First-principles data

At the RPBE level, a single Ru adatom on a bilayer of Rh adopting the in-plane lattice of Ru(0001) (remark: the same calculation in r2SCAN+rVV10 missed its lab check on metal adatoms; functionals disagree on its spin; the added element's arrangement is assumed) shows an E$_{ads}$ (vs. isolated atom, negative = bound) of -4.318 eV.

According to r2SCAN+rVV10, an individual cobalt atom adsorbed on the (111) surface of nickel under an equibiaxial compressive strain of 1.5% (remark: this method missed its lab check on metal adatoms) has an E$_{ads}$ (vs. isolated atom, negative = bound) of -3.644 eV.

According to r2SCAN+rVV10, a Mo adatom on Ag(100) (remark: this method missed its lab check on metal adatoms) has an E$_{ads}$ (vs. isolated atom, negative = bound) of -2.103 eV.

At the HSE06+D3(BJ)//r2SCAN+rVV10 level, a single N adatom on bare AlN(10-10) (remark: not checked against measurements) shows an E$_{ads}$ (vs. isolated atom, negative = bound) of -2.634 eV.

According to r2SCAN+rVV10, a single Cu adatom on Si(111), with one Cl on each top Si atom (remark: this method missed its lab check on metal adatoms) has an E$_{ads}$ (vs. isolated atom, negative = bound) of -2.108 eV.

At the r2SCAN+rVV10 level, a single adatom of Ru on a one-layer-thick MoS$_2$ sheet (remark: this method missed its lab check on metal adatoms) shows an E$_{ads}$ (vs. isolated atom, negative = bound) of -2.841 eV.

At the DFT-PBEsol level, a single Rh atom adsorbed on clean GaAs(110) (remark: the same calculation in r2SCAN+rVV10 missed its lab check on metal adatoms; it lies within the top layers, so is no ordinary adatom) shows an E$_{ads}$ (vs. isolated atom, negative = bound) of -5.542 eV.

According to DFT-PBEsol, a single adatom of Ni on a one-layer-thick WSe$_2$ sheet (remark: the same calculation in r2SCAN+rVV10 missed its lab check on metal adatoms) has an E$_{ads}$ (vs. isolated atom, negative = bound) of -3.388 eV.

According to r2SCAN+rVV10, a single Cu adatom on Cu(111) with Ge in a quarter of its top layer (remark: this method missed its lab check on metal adatoms; the added element's arrangement is assumed) has an E$_{ads}$ (vs. isolated atom, negative = bound) of -2.871 eV.

At the DFT-PBEsol level, a single Rh adatom on Rh(111) with Zn in a quarter of its top layer (remark: the same calculation in r2SCAN+rVV10 missed its lab check on metal adatoms; the added element's arrangement is assumed) shows an E$_{ads}$ (vs. isolated atom, negative = bound) of -5.104 eV.

At the RPBE level, a single W adatom on Ta(110) with Co in a quarter of its top layer (remark: the same calculation in r2SCAN+rVV10 missed its lab check on metal adatoms; the adatom is metastable, as it's lower once it enters or rearranges the surface; the slab's magnetism may be an artefact; the added element's arrangement is assumed) shows an E$_{ads}$ (vs. isolated atom, negative = bound) of -6.310 eV.

According to DFT-PBEsol, a single iridium adatom on Ir(111) under a 1.5% biaxial tensile strain (remark: the same calculation in r2SCAN+rVV10 missed its lab check on metal adatoms) has an E$_{ads}$ (vs. isolated atom, negative = bound) of -6.399 eV.